First-principles data

NaSmCoWO$_{6}$ [P2$_{1}$, monoclinic] (U: 5, valence: 3) was studied in r²SCAN+U, with Sm³⁺ and U = 5 eV, where its band gap with the 4f electrons by r2SCAN+U equals 1.23 eV. Within r²SCAN+U, with Nd³⁺ and U = 5 eV, Nd2O3 [P-3m1] (U: 5, valence: 3) is found to have a band gap with the 4f electrons by r2SCAN+U of 4.13 eV.